Computed values

NiClI, sheet / PET-OMat-S (machine-learned potential) (remark: without LO-TO splitting) / top zone-centre optical mode 225 cm-1